Relaxed structures from a DFT study of an adatom of Cl on free-standing monolayer ZrNCl (β)

They can include metastable forms and reference structures, such as a clean host or a free molecule. Learned potentials proposed many of the starting structures, and made any amorphous part.

A slab (Cl55N54Zr54, charge +1), relaxed in HSE06:
163
Lattice="16.2183 9.3637 0 -16.2183 9.3637 0 0 0 22" pbc="T T F"
Cl 0.003 2.071 6.627
Cl -5.426 5.209 6.619
Cl -1.806 5.198 6.62
Cl 1.798 5.163 6.637
Cl 5.403 5.199 6.619
Cl 9.025 5.21 6.619
Cl -10.826 8.321 6.625
Cl -7.214 8.325 6.62
Cl -3.607 8.323 6.618
Cl -0.001 8.305 6.619
Cl 3.598 8.305 6.619
Cl 7.205 8.324 6.618
Cl 10.813 8.326 6.621
Cl -12.625 11.436 6.625
Cl -1.801 11.446 6.621
Cl 1.798 11.434 6.613
Cl 5.399 11.446 6.62
Cl 12.601 11.45 6.613
Cl -9.003 11.451 6.611
Cl -5.394 11.456 6.619
Cl 8.992 11.455 6.619
Cl -3.572 14.586 6.638
Cl 0.001 14.577 6.629
Cl 3.595 14.576 6.627
Cl 7.171 14.585 6.637
Cl -1.793 17.685 6.629
Cl 1.797 17.686 6.643
Zr -0.005 4.149 8.424
Zr 3.602 4.149 8.423
Zr -3.622 4.173 8.407
Zr 7.22 4.174 8.406
Zr -9.024 7.29 8.423
Zr -5.416 7.289 8.41
Zr -1.808 7.274 8.41
Zr 1.799 7.267 8.415
Zr 5.405 7.274 8.41
Zr 9.014 7.29 8.41
Zr 12.622 7.291 8.425
Zr -14.42 10.393 8.429
Zr -10.782 10.423 8.391
Zr -7.193 10.411 8.406
Zr -3.598 10.407 8.41
Zr -0.006 10.385 8.407
Zr 3.603 10.385 8.407
Zr 7.195 10.406 8.41
Zr 10.791 10.412 8.407
Zr 14.381 10.422 8.395
Zr -5.395 13.534 8.416
Zr -1.793 13.531 8.425
Zr 1.799 13.488 8.395
Zr 5.391 13.53 8.424
Zr 8.993 13.533 8.415
Zr 0.008 16.653 8.432
Zr 3.591 16.652 8.429
N -0.029 0.015 8.868
N -1.816 3.134 8.859
N 1.798 3.07 8.896
N 5.413 3.135 8.856
N -3.616 6.247 8.86
N -0.005 6.225 8.867
N 3.602 6.224 8.867
N 7.214 6.247 8.859
N -7.226 6.253 8.867
N 10.824 6.253 8.868
N 1.799 9.348 8.861
N -12.591 9.379 8.863
N -8.996 9.366 8.856
N -5.401 9.369 8.86
N -1.805 9.353 8.86
N 5.402 9.354 8.86
N 8.998 9.369 8.86
N 12.594 9.366 8.859
N -7.197 12.493 8.86
N -3.59 12.493 8.868
N -0.01 12.469 8.859
N 3.606 12.469 8.859
N 7.189 12.492 8.867
N 10.795 12.493 8.861
N -1.759 15.633 8.9
N 1.799 15.576 8.867
N 5.359 15.631 8.896
N -10.772 10.429 10.545
N 14.37 10.428 10.549
N 1.798 13.476 10.549
N 0.002 4.143 10.575
N 3.595 4.142 10.574
N -3.621 4.169 10.561
N 7.218 4.169 10.56
N -12.687 7.324 10.641
N -9.033 7.288 10.574
N -5.417 7.288 10.562
N -1.806 7.273 10.563
N 1.799 7.267 10.567
N 5.404 7.273 10.562
N 9.014 7.288 10.562
N -14.418 10.323 10.641
N -7.198 10.412 10.56
N -3.599 10.408 10.563
N -0.003 10.388 10.561
N 3.6 10.389 10.561
N 7.196 10.408 10.563
N 10.795 10.412 10.561
N -5.396 13.533 10.567
N -1.791 13.54 10.576
N 5.389 13.539 10.575
N 8.993 13.533 10.567
N -3.588 16.651 10.576
N 0.07 16.689 10.65
Zr -0.071 0.043 10.969
Zr -5.424 3.13 11.012
Zr -1.828 3.14 11.013
Zr 1.799 3.107 11.04
Zr 5.425 3.14 11.01
Zr -7.218 6.249 11.015
Zr -3.617 6.248 11.012
Zr -0.006 6.234 11.016
Zr 3.603 6.233 11.015
Zr 7.214 6.248 11.011
Zr 10.815 6.249 11.016
Zr 1.799 9.347 11.012
Zr -12.547 9.404 10.962
Zr -8.987 9.374 11.01
Zr -5.4 9.369 11.011
Zr -1.806 9.353 11.012
Zr 5.403 9.353 11.012
Zr 8.997 9.369 11.012
Zr 12.583 9.375 11.011
Zr -7.198 12.493 11.011
Zr -3.599 12.487 11.016
Zr -0.008 12.455 11.011
Zr 3.606 12.456 11.012
Zr 7.196 12.487 11.016
Zr 1.802 15.526 10.969
Zr -1.793 15.613 11.041
Zr 5.39 15.613 11.04
Cl -0.015 2.055 12.815
Cl -9.031 5.213 12.815
Cl -5.42 5.208 12.807
Cl -1.811 5.197 12.808
Cl 1.799 5.182 12.815
Cl 5.408 5.196 12.808
Cl 9.016 5.207 12.807
Cl -10.838 8.348 12.812
Cl -7.214 8.331 12.808
Cl -3.608 8.323 12.806
Cl -0.003 8.312 12.807
Cl 3.601 8.312 12.807
Cl 7.205 8.323 12.806
Cl 10.81 8.331 12.808
Cl 14.427 8.346 12.818
Cl -12.607 11.413 12.811
Cl -5.4 11.45 12.807
Cl -1.798 11.442 12.808
Cl 1.798 11.432 12.807
Cl 5.395 11.442 12.808
Cl -9.004 11.45 12.807
Cl 8.997 11.45 12.807
Cl 12.599 11.451 12.808
Cl -3.591 14.575 12.816
Cl 0.023 14.567 12.818
Cl 3.572 14.568 12.814
Cl 1.395 17.448 14.136
Cl -13.501 8.863 15.389

A slab (Cl55N54Zr54, net moment 1 μB), relaxed in HSE06:
163
Lattice="16.2183 9.3637 0 -16.2183 9.3637 0 0 0 22" pbc="T T F"
Cl -3.595 2.076 6.496
Cl 0.009 2.075 6.493
Cl -9.001 5.197 6.491
Cl -5.396 5.196 6.493
Cl -1.793 5.196 6.493
Cl 1.812 5.197 6.491
Cl 5.417 5.198 6.492
Cl -14.41 8.319 6.493
Cl -10.804 8.318 6.491
Cl -7.198 8.318 6.492
Cl -3.594 8.314 6.494
Cl 0.009 8.318 6.492
Cl 3.615 8.318 6.492
Cl 7.221 8.32 6.494
Cl 10.822 8.319 6.493
Cl -12.605 11.439 6.492
Cl -9 11.439 6.492
Cl -5.396 11.438 6.492
Cl -1.793 11.438 6.492
Cl 1.812 11.439 6.492
Cl 5.416 11.439 6.492
Cl 9.021 11.439 6.493
Cl -7.198 14.561 6.492
Cl -3.595 14.56 6.491
Cl 0.009 14.56 6.492
Cl 3.613 14.561 6.491
Cl -1.793 17.682 6.493
Zr -1.794 1.036 8.295
Zr -7.202 4.158 8.29
Zr -3.594 4.154 8.295
Zr 0.012 4.158 8.29
Zr 3.615 4.157 8.292
Zr -12.605 7.278 8.292
Zr -9.002 7.278 8.292
Zr -5.396 7.276 8.294
Zr -1.793 7.276 8.294
Zr 1.812 7.278 8.292
Zr 5.417 7.278 8.293
Zr 9.021 7.278 8.294
Zr -14.408 10.399 8.293
Zr -10.803 10.399 8.292
Zr -7.199 10.398 8.292
Zr -3.594 10.398 8.293
Zr 0.01 10.398 8.292
Zr 3.614 10.399 8.292
Zr 7.219 10.399 8.294
Zr 10.823 10.399 8.295
Zr -9 13.52 8.292
Zr -5.397 13.519 8.292
Zr -1.792 13.519 8.292
Zr 1.811 13.52 8.292
Zr 5.414 13.52 8.292
Zr -3.594 16.638 8.29
Zr 0.009 16.642 8.293
N -5.4 3.118 8.74
N -1.789 3.118 8.74
N 1.813 3.116 8.738
N -10.803 6.237 8.738
N -7.199 6.238 8.738
N -3.594 6.232 8.743
N 0.01 6.238 8.739
N 3.614 6.237 8.739
N 7.219 6.238 8.739
N -16.213 9.36 8.742
N -12.606 9.359 8.739
N -9.001 9.359 8.738
N -5.396 9.357 8.739
N -1.793 9.357 8.739
N 1.812 9.359 8.738
N 5.417 9.359 8.739
N 9.024 9.361 8.743
N 12.624 9.355 8.74
N -10.802 12.48 8.738
N -7.199 12.479 8.738
N -3.595 12.479 8.739
N 0.01 12.479 8.738
N 3.613 12.48 8.738
N 7.216 12.479 8.738
N -5.397 15.6 8.739
N -1.792 15.6 8.738
N 1.811 15.601 8.739
N -1.799 1.039 10.449
N -7.204 4.159 10.441
N 0.014 4.159 10.441
N 3.615 4.157 10.443
N -12.605 7.278 10.443
N -9.002 7.278 10.443
N -5.396 7.276 10.444
N -1.793 7.276 10.444
N 1.813 7.278 10.443
N 5.416 7.278 10.443
N 9.02 7.279 10.444
N -14.408 10.398 10.443
N -10.803 10.399 10.443
N -7.199 10.398 10.443
N -3.595 10.398 10.443
N 0.01 10.398 10.443
N 3.614 10.399 10.443
N 7.219 10.398 10.444
N 10.829 10.403 10.45
N -9 13.52 10.443
N -5.397 13.519 10.443
N -1.792 13.519 10.443
N 1.811 13.52 10.443
N 5.414 13.52 10.442
N -3.595 16.636 10.441
N 0.009 16.642 10.443
N -3.595 4.148 10.45
Zr -5.407 3.122 10.887
Zr -1.783 3.121 10.888
Zr 1.814 3.116 10.89
Zr -10.803 6.237 10.89
Zr -7.2 6.239 10.89
Zr -3.594 6.235 10.894
Zr 0.011 6.239 10.891
Zr 3.614 6.237 10.89
Zr 7.218 6.237 10.89
Zr 12.624 9.348 10.888
Zr -16.21 9.359 10.893
Zr -12.605 9.358 10.89
Zr -9.001 9.359 10.89
Zr -5.396 9.358 10.89
Zr -1.793 9.358 10.89
Zr 1.812 9.359 10.89
Zr 5.416 9.358 10.89
Zr 9.022 9.359 10.894
Zr -10.802 12.48 10.89
Zr -7.199 12.479 10.89
Zr -3.594 12.479 10.89
Zr 0.01 12.479 10.89
Zr 3.613 12.48 10.89
Zr 7.215 12.48 10.89
Zr -5.398 15.599 10.891
Zr -1.791 15.599 10.89
Zr 1.811 15.601 10.89
Cl -3.594 2.075 12.712
Cl 0.01 2.078 12.687
Cl -9.002 5.197 12.689
Cl -5.399 5.196 12.688
Cl -1.79 5.196 12.688
Cl 1.813 5.197 12.689
Cl 5.416 5.197 12.69
Cl -14.408 8.318 12.69
Cl -10.803 8.318 12.689
Cl -7.199 8.318 12.689
Cl -3.595 8.316 12.69
Cl 0.01 8.318 12.69
Cl 3.614 8.318 12.69
Cl 7.219 8.319 12.69
Cl 10.824 8.316 12.688
Cl -12.604 11.439 12.689
Cl -9.001 11.439 12.689
Cl -5.397 11.438 12.69
Cl -1.792 11.438 12.69
Cl 1.812 11.439 12.689
Cl 5.415 11.44 12.689
Cl 9.019 11.442 12.688
Cl -7.198 14.56 12.69
Cl -3.594 14.559 12.689
Cl 0.009 14.56 12.689
Cl 3.613 14.561 12.689
Cl -1.794 17.68 12.687
Cl 12.829 11.26 15.509

A slab (Cl55N54Zr54, net moment 1 μB), relaxed in HSE06:
163
Lattice="16.2183 9.3637 0 -16.2183 9.3637 0 0 0 22" pbc="T T F"
Cl -3.603 2.082 6.49
Cl 0.002 2.081 6.491
Cl 3.605 2.081 6.492
Cl -9.012 5.205 6.492
Cl -5.406 5.203 6.49
Cl -1.801 5.203 6.491
Cl 1.803 5.199 6.492
Cl 5.407 5.203 6.491
Cl 9.013 5.203 6.491
Cl -14.415 8.324 6.495
Cl -10.812 8.324 6.492
Cl -7.207 8.324 6.491
Cl -3.603 8.324 6.49
Cl 0.001 8.323 6.49
Cl 3.605 8.323 6.49
Cl 7.21 8.324 6.49
Cl 10.814 8.324 6.491
Cl 14.419 8.324 6.492
Cl -9.008 11.446 6.49
Cl -5.404 11.447 6.491
Cl -1.801 11.446 6.491
Cl 1.803 11.445 6.49
Cl 5.407 11.446 6.491
Cl 9.011 11.446 6.49
Cl -3.599 14.569 6.493
Cl 0.002 14.568 6.492
Cl 3.605 14.568 6.491
Zr -1.804 1.043 8.289
Zr 1.803 1.04 8.294
Zr -7.208 4.163 8.291
Zr -3.604 4.164 8.291
Zr 0.002 4.161 8.292
Zr 3.605 4.161 8.292
Zr 7.21 4.163 8.291
Zr -12.614 7.285 8.294
Zr -9.01 7.284 8.292
Zr -5.405 7.284 8.291
Zr -1.801 7.283 8.291
Zr 1.803 7.283 8.291
Zr 5.408 7.283 8.291
Zr 9.012 7.284 8.291
Zr 12.617 7.284 8.293
Zr -10.808 10.407 8.289
Zr -7.206 10.405 8.291
Zr -3.602 10.405 8.291
Zr 0.001 10.404 8.291
Zr 3.606 10.404 8.291
Zr 7.209 10.405 8.291
Zr 10.812 10.405 8.291
Zr -5.404 13.527 8.292
Zr -1.8 13.527 8.293
Zr 1.803 13.523 8.289
Zr 5.407 13.527 8.292
Zr 0.003 16.648 8.294
N -0.002 0.003 8.739
N -5.406 3.122 8.737
N -1.801 3.123 8.737
N 1.803 3.117 8.741
N 5.408 3.123 8.737
N -10.815 6.246 8.741
N -7.208 6.244 8.738
N -3.603 6.244 8.737
N 0.001 6.242 8.738
N 3.605 6.242 8.738
N 7.21 6.244 8.737
N 10.815 6.244 8.738
N -12.61 9.366 8.739
N -9.008 9.364 8.737
N -5.404 9.365 8.737
N -1.801 9.364 8.737
N 1.803 9.364 8.737
N 5.407 9.364 8.737
N 9.011 9.365 8.737
N 12.614 9.364 8.737
N -7.206 12.486 8.738
N -3.602 12.487 8.738
N 0 12.485 8.737
N 3.606 12.485 8.737
N 7.208 12.486 8.738
N -1.796 15.61 8.742
N 1.803 15.603 8.739
N -1.806 1.044 10.44
N -7.207 4.163 10.442
N -3.604 4.164 10.441
N 0.002 4.162 10.442
N 3.605 4.162 10.442
N 7.21 4.163 10.442
N -12.62 7.287 10.448
N -9.01 7.283 10.442
N -5.405 7.284 10.441
N -1.801 7.283 10.441
N 1.803 7.283 10.442
N 5.407 7.283 10.441
N 9.012 7.284 10.442
N 12.617 7.284 10.443
N -14.415 10.397 10.448
N -10.807 10.407 10.44
N -7.206 10.405 10.442
N -3.602 10.405 10.442
N 0.001 10.404 10.441
N 3.606 10.404 10.441
N 7.209 10.405 10.441
N 10.812 10.405 10.441
N -5.404 13.527 10.442
N -1.8 13.528 10.443
N 1.803 13.52 10.44
N 5.407 13.527 10.442
N 0.009 16.652 10.449
Zr -0.008 0.007 10.886
Zr -5.406 3.123 10.889
Zr -1.802 3.124 10.889
Zr 1.803 3.12 10.892
Zr 5.408 3.124 10.889
Zr -10.813 6.244 10.892
Zr -7.207 6.244 10.889
Zr -3.603 6.244 10.888
Zr 0.001 6.243 10.889
Zr 3.605 6.243 10.889
Zr 7.21 6.244 10.889
Zr 10.814 6.244 10.889
Zr -12.604 9.37 10.887
Zr -9.007 9.365 10.889
Zr -5.404 9.365 10.889
Zr -1.801 9.364 10.889
Zr 1.803 9.364 10.889
Zr 5.408 9.364 10.888
Zr 9.011 9.365 10.889
Zr 12.613 9.365 10.889
Zr -7.206 12.486 10.889
Zr -3.602 12.486 10.889
Zr 0 12.483 10.889
Zr 3.607 12.483 10.889
Zr 7.209 12.486 10.889
Zr -1.799 15.608 10.893
Zr 1.804 15.595 10.886
Cl -3.604 2.082 12.688
Cl -0.002 2.081 12.687
Cl 3.607 2.081 12.686
Cl -9.01 5.203 12.689
Cl -5.405 5.203 12.688
Cl -1.801 5.203 12.688
Cl 1.803 5.202 12.688
Cl 5.408 5.203 12.688
Cl 9.012 5.204 12.688
Cl -14.416 8.324 12.711
Cl -10.811 8.326 12.686
Cl -7.207 8.324 12.688
Cl -3.603 8.324 12.688
Cl 0.001 8.323 12.688
Cl 3.605 8.324 12.688
Cl 7.209 8.324 12.688
Cl 10.813 8.325 12.688
Cl 14.417 8.327 12.687
Cl -9.008 11.446 12.688
Cl -5.404 11.446 12.688
Cl -1.801 11.445 12.688
Cl 1.803 11.444 12.688
Cl 5.407 11.445 12.688
Cl 9.011 11.446 12.688
Cl -3.601 14.567 12.689
Cl 0.003 14.565 12.687
Cl 3.603 14.565 12.687
Cl -14.165 8.491 15.51

A slab (Cl55N54Zr54, net moment 1 μB), relaxed in HSE06:
163
Lattice="16.2183 9.3637 0 -16.2183 9.3637 0 0 0 22" pbc="T T F"
Cl -0.005 2.078 6.488
Cl 3.6 2.079 6.486
Cl -5.41 5.2 6.487
Cl -1.806 5.197 6.489
Cl 1.797 5.2 6.487
Cl 5.403 5.201 6.487
Cl 9.009 5.202 6.489
Cl -10.817 8.322 6.487
Cl -7.213 8.321 6.487
Cl -3.608 8.32 6.487
Cl -0.005 8.32 6.487
Cl 3.6 8.322 6.487
Cl 7.204 8.322 6.487
Cl 10.809 8.321 6.488
Cl 14.412 8.322 6.491
Cl -9.014 11.443 6.487
Cl -5.41 11.443 6.487
Cl -1.806 11.442 6.486
Cl 1.797 11.443 6.487
Cl 5.401 11.444 6.487
Cl 9.005 11.443 6.486
Cl 12.611 11.442 6.488
Cl -3.608 14.565 6.488
Cl -0.005 14.565 6.488
Cl 3.597 14.566 6.489
Cl 7.202 14.564 6.487
Cl 1.797 17.685 6.488
Zr 1.801 1.04 8.285
Zr -3.608 4.159 8.289
Zr -0.005 4.159 8.289
Zr 3.601 4.161 8.287
Zr 7.205 4.16 8.288
Zr -9.015 7.282 8.287
Zr -5.411 7.28 8.287
Zr -1.806 7.28 8.288
Zr 1.798 7.28 8.287
Zr 5.402 7.282 8.287
Zr 9.007 7.282 8.289
Zr 12.611 7.282 8.29
Zr -10.815 10.403 8.287
Zr -7.212 10.403 8.287
Zr -3.609 10.401 8.287
Zr -0.004 10.401 8.287
Zr 3.599 10.403 8.287
Zr 7.203 10.403 8.287
Zr 10.805 10.404 8.286
Zr 14.412 10.401 8.291
Zr -5.41 13.524 8.289
Zr -1.806 13.52 8.286
Zr 1.797 13.524 8.289
Zr 5.401 13.524 8.288
Zr 9.005 13.524 8.287
Zr -0.006 16.646 8.291
Zr 3.599 16.645 8.289
N -0.001 0 8.735
N -1.806 3.114 8.738
N 1.798 3.121 8.734
N 5.402 3.12 8.734
N -7.213 6.241 8.734
N -3.608 6.239 8.734
N -0.004 6.24 8.734
N 3.6 6.241 8.734
N 7.205 6.241 8.734
N 10.812 6.243 8.737
N -12.617 9.362 8.734
N -9.014 9.362 8.734
N -5.411 9.361 8.734
N -1.806 9.361 8.734
N 1.798 9.361 8.734
N 5.401 9.362 8.734
N 9.004 9.362 8.734
N 12.607 9.364 8.735
N -7.212 12.484 8.734
N -3.609 12.482 8.734
N -0.004 12.482 8.734
N 3.599 12.484 8.734
N 7.203 12.484 8.734
N 10.807 12.484 8.734
N -1.806 15.601 8.735
N 1.793 15.607 8.738
N 5.401 15.605 8.734
N 1.803 1.042 10.436
N -3.608 4.159 10.439
N -0.005 4.159 10.439
N 3.601 4.161 10.438
N 7.204 4.16 10.438
N -9.015 7.281 10.438
N -5.411 7.28 10.438
N -1.806 7.28 10.438
N 1.798 7.281 10.438
N 5.402 7.281 10.438
N 9.007 7.281 10.439
N 12.616 7.285 10.444
N -10.815 10.403 10.438
N -7.212 10.403 10.438
N -3.609 10.401 10.438
N -0.004 10.401 10.438
N 3.599 10.403 10.438
N 7.202 10.403 10.438
N 10.803 10.405 10.437
N 14.412 10.394 10.445
N -5.41 13.525 10.439
N -1.806 13.518 10.436
N 1.797 13.525 10.439
N 5.401 13.524 10.438
N 9.005 13.524 10.438
N -0.011 16.649 10.445
N 3.598 16.645 10.439
Zr 0.006 0.004 10.882
Zr -1.806 3.117 10.889
Zr 1.799 3.122 10.886
Zr 5.403 3.12 10.885
Zr -7.213 6.241 10.885
Zr -3.608 6.24 10.885
Zr -0.004 6.24 10.885
Zr 3.6 6.241 10.885
Zr 7.204 6.241 10.885
Zr 10.81 6.242 10.889
Zr -12.616 9.362 10.886
Zr -9.014 9.362 10.885
Zr -5.411 9.361 10.885
Zr -1.806 9.361 10.885
Zr 1.798 9.361 10.885
Zr 5.401 9.362 10.885
Zr 9.003 9.362 10.886
Zr 12.6 9.367 10.883
Zr -7.212 12.484 10.885
Zr -3.61 12.481 10.886
Zr -0.003 12.481 10.886
Zr 3.599 12.483 10.885
Zr 7.203 12.483 10.885
Zr 10.806 12.485 10.886
Zr -1.807 15.594 10.883
Zr 1.796 15.605 10.889
Zr 5.401 15.605 10.885
Cl -0.001 2.078 12.683
Cl 3.601 2.08 12.684
Cl -5.411 5.2 12.685
Cl -1.806 5.199 12.685
Cl 1.798 5.2 12.685
Cl 5.402 5.201 12.685
Cl 9.007 5.201 12.685
Cl -14.42 8.324 12.683
Cl -10.816 8.322 12.685
Cl -7.213 8.322 12.685
Cl -3.608 8.321 12.685
Cl -0.004 8.321 12.685
Cl 3.6 8.322 12.685
Cl 7.203 8.322 12.685
Cl 10.807 8.324 12.683
Cl 14.412 8.322 12.707
Cl -9.014 11.443 12.685
Cl -5.41 11.442 12.685
Cl -1.806 11.441 12.684
Cl 1.797 11.443 12.685
Cl 5.401 11.443 12.685
Cl 9.005 11.443 12.684
Cl 12.608 11.442 12.683
Cl -3.607 14.562 12.683
Cl -0.006 14.563 12.683
Cl 3.598 14.565 12.685
Cl 7.203 14.564 12.685
Cl -1.968 17.551 15.514

A slab (Cl55N54Zr54, charge -1), relaxed in HSE06:
163
Lattice="16.2183 9.3637 0 -16.2183 9.3637 0 0 0 22" pbc="T T F"
Cl -0.001 2.069 6.583
Cl -5.403 5.191 6.584
Cl -1.802 5.195 6.582
Cl 1.799 5.191 6.584
Cl 5.4 5.187 6.583
Cl -10.806 8.309 6.581
Cl -7.205 8.313 6.582
Cl -3.603 8.32 6.58
Cl 0 8.32 6.58
Cl 3.601 8.312 6.582
Cl 7.202 8.308 6.58
Cl 10.81 8.311 6.582
Cl -12.615 11.431 6.584
Cl -9.012 11.431 6.582
Cl -5.407 11.437 6.582
Cl -1.802 11.441 6.583
Cl 1.803 11.436 6.582
Cl 5.408 11.431 6.582
Cl 9.012 11.431 6.584
Cl 12.616 11.433 6.583
Cl -7.215 14.552 6.581
Cl -3.605 14.558 6.585
Cl 0.002 14.558 6.585
Cl 3.611 14.552 6.581
Cl 7.215 14.551 6.583
Cl -1.802 17.677 6.583
Cl 1.805 17.675 6.583
Zr 3.596 4.146 8.397
Zr -3.599 4.151 8.395
Zr -0.005 4.151 8.396
Zr -9.004 7.268 8.393
Zr -5.402 7.274 8.393
Zr -1.802 7.278 8.391
Zr 1.798 7.273 8.393
Zr 5.4 7.268 8.393
Zr 9.005 7.269 8.391
Zr -14.418 10.389 8.397
Zr -10.813 10.389 8.393
Zr -7.208 10.393 8.393
Zr -3.604 10.401 8.393
Zr 0 10.401 8.393
Zr 3.604 10.393 8.393
Zr 7.209 10.389 8.393
Zr 10.815 10.389 8.396
Zr 14.417 10.393 8.398
Zr -9.016 13.511 8.393
Zr -5.409 13.518 8.393
Zr -1.802 13.525 8.398
Zr 1.805 13.517 8.394
Zr 5.412 13.511 8.393
Zr 9.019 13.51 8.397
Zr -3.606 16.64 8.397
Zr 0.003 16.64 8.397
Zr 3.61 16.633 8.392
N -1.802 3.11 8.838
N 1.795 3.106 8.836
N -7.202 6.229 8.834
N -3.601 6.239 8.831
N -0.003 6.239 8.832
N 3.598 6.229 8.834
N 7.2 6.227 8.833
N -12.609 9.347 8.832
N -9.007 9.35 8.834
N 5.404 9.349 8.833
N 9.005 9.347 8.832
N -5.404 9.357 8.833
N -1.802 9.362 8.832
N 1.801 9.357 8.834
N 12.615 9.353 8.838
N -10.817 12.47 8.835
N -7.212 12.474 8.834
N -3.605 12.481 8.835
N 0.001 12.481 8.835
N 3.608 12.473 8.834
N 7.213 12.47 8.834
N 10.82 12.47 8.836
N -5.413 15.595 8.832
N -1.802 15.604 8.837
N 1.81 15.594 8.833
N 5.414 15.591 8.833
N 0 18.717 8.839
N 3.6 4.148 10.542
N -3.601 4.163 10.536
N -0.003 4.163 10.536
N -9.004 7.269 10.541
N -5.404 7.277 10.54
N -1.802 7.284 10.538
N 1.8 7.277 10.54
N 5.4 7.269 10.541
N 9 7.267 10.538
N -14.407 10.384 10.536
N -10.809 10.39 10.541
N -7.208 10.393 10.541
N -3.604 10.4 10.541
N 0.001 10.4 10.541
N 3.604 10.393 10.541
N 7.205 10.39 10.54
N 10.803 10.385 10.536
N 14.416 10.394 10.537
N -9.015 13.511 10.541
N -5.411 13.514 10.541
N -1.802 13.52 10.542
N 1.807 13.514 10.541
N 5.412 13.511 10.541
N 9.015 13.512 10.542
N -3.616 16.632 10.537
N 0.012 16.632 10.537
N 3.614 16.63 10.539
Zr -1.802 3.104 11.006
Zr 1.785 3.1 10.997
Zr -7.2 6.226 10.988
Zr -3.599 6.232 10.988
Zr -0.005 6.232 10.988
Zr 3.597 6.227 10.988
Zr 7.203 6.229 10.987
Zr -12.615 9.349 10.989
Zr -9.009 9.35 10.987
Zr 9.012 9.349 10.989
Zr -5.404 9.355 10.987
Zr -1.802 9.359 10.987
Zr 1.8 9.355 10.987
Zr 5.405 9.35 10.987
Zr 12.62 9.357 11.006
Zr -10.82 12.47 10.989
Zr -7.211 12.475 10.988
Zr -3.603 12.483 10.989
Zr -0.001 12.483 10.989
Zr 3.607 12.475 10.988
Zr 7.216 12.47 10.988
Zr 10.83 12.464 10.996
Zr -5.409 15.6 10.989
Zr -1.802 15.615 10.997
Zr 1.805 15.599 10.989
Zr 5.412 15.592 10.987
Zr -0.006 18.72 11.007
Cl 0.014 2.077 12.751
Cl -5.405 5.198 12.786
Cl -1.802 5.205 12.781
Cl 1.801 5.197 12.787
Cl 5.403 5.189 12.79
Cl -10.805 8.308 12.79
Cl -7.206 8.314 12.79
Cl -3.604 8.321 12.789
Cl 0 8.32 12.789
Cl 3.602 8.313 12.79
Cl 7.201 8.308 12.789
Cl 10.8 8.306 12.782
Cl -12.609 11.43 12.787
Cl -9.01 11.431 12.79
Cl -5.408 11.435 12.79
Cl -1.802 11.437 12.791
Cl 1.804 11.434 12.79
Cl 5.406 11.431 12.79
Cl 9.005 11.43 12.786
Cl 12.6 11.442 12.75
Cl -7.215 14.551 12.789
Cl -3.609 14.552 12.787
Cl 0.006 14.553 12.787
Cl 3.612 14.551 12.79
Cl 7.212 14.553 12.79
Cl -1.802 17.662 12.752
Cl 1.814 17.67 12.783
Cl -1.81 1.058 15.42
